With DFT (r2SCAN), we obtain for amorphous In72Zn16Sn12 oxide (remark: a learned potential made the glass) an ε(0) of 16.638.
Calculations on non-crystalline 45.8Al2O3–32.1SiO2–15.3GeO2–6.9Y2O3 (mol%) with DFT (r2SCAN) (remark: a learned potential made the glass) yield an ε(0) of 7.805.
Calculations on non-crystalline Hf0.74La0.26O0.916N0.636 with DFT (r2SCAN) (remark: a learned potential made the glass) yield an ε(0) of 23.350.
Calculations on amorphous Si69P21Sr10 oxide with DFT (r2SCAN) (remark: a learned potential made the glass) yield an ε(0) of 4.813.
Calculations on amorphous Ti53Ta30Nb11Si6 oxide with DFT (r2SCAN) (remark: a learned potential made the glass) yield an ε(0) of 23.235.
With DFT (r2SCAN), we obtain for amorphous Hf40Sc34Zr26 oxynitride with 29% N (remark: a learned potential made the glass) an ε(0) of 24.384.
With DFT (r2SCAN), we obtain for non-crystalline B0.45Si0.32Zr0.23O1.291N0.323 (remark: a learned potential made the glass) an ε(0) of 8.066.
Calculations on non-crystalline Ge37Te30S19Se14 with DFT (r2SCAN) (remark: a learned potential made the glass) yield an ε(0) of 15.079.
With DFT (r2SCAN), we obtain for non-crystalline Si19In14As7Se60 (remark: a learned potential made the glass) an ε(0) of 9.893.
With DFT (r2SCAN), we obtain for amorphous Zr36Hf33Si31 oxide (remark: a learned potential made the glass) an ε(0) of 13.933.
Calculations on non-crystalline 63.9Al2O3–21.3B2O3–14.8SiO2 (mol%) with DFT (r2SCAN) (remark: a learned potential made the glass) yield an ε(0) of 6.989.
With DFT (r2SCAN), we obtain for non-crystalline 55.2B2O3–17.2Al2O3–27.6MgO (mol%) (remark: a learned potential made the glass) an ε(0) of 4.990.
With DFT (r2SCAN), we obtain for amorphous In81Ge19 oxide (remark: a learned potential made the glass) an ε(0) of 16.111.
Calculations on amorphous Si76N24 at 2.488 g/cm³ with DFT (r2SCAN) (remark: a learned potential made the glass) yield an ε(0) of 16.066.
Calculations on non-crystalline 73.2ZnO–9.3In2O3–17.5WO3 (mol%) with DFT (r2SCAN) (remark: a learned potential made the glass) yield an ε(0) of 15.253.
Calculations on non-crystalline Ge17Sb13As9Se61 with DFT (r2SCAN) (remark: a learned potential made the glass) yield an ε(0) of 11.477.
With DFT (r2SCAN), we obtain for non-crystalline 71SiO2–16.1Y2O3–12.9Al2O3 (mol%) (remark: a learned potential made the glass) an ε(0) of 7.847.
With DFT (r2SCAN), we obtain for amorphous Al62Si21B17 oxynitride with 47% N (remark: a learned potential made the glass) an ε(0) of 8.626.
With DFT (r2SCAN), we obtain for amorphous B52Si35Ca13 oxide (remark: a learned potential made the glass) an ε(0) of 4.853.
With DFT (r2SCAN), we obtain for non-crystalline 47.7In2O3–38.5GeO2–6.2Al2O3–7.7SnO2 (mol%) (remark: a learned potential made the glass) an ε(0) of 13.837.
Calculations on non-crystalline 56.5Al2O3–17.4La2O3–15.7HfO2–10.4ZrO2 (mol%) with DFT (r2SCAN) (remark: a learned potential made the glass) yield an ε(0) of 14.783.
With DFT (r2SCAN), we obtain for non-crystalline 67.5HfO2–22.7La2O3–9.8SiO2 (mol%) (remark: a learned potential made the glass) an ε(0) of 19.844.
With DFT (r2SCAN), we obtain for non-crystalline 88.3SiO2–11.7Li2O (mol%) (remark: a learned potential made the glass) an ε(0) of 4.795.
With DFT (r2SCAN), we obtain for amorphous Si61B39 oxynitride with 59% N (remark: a learned potential made the glass) an ε(0) of 5.503.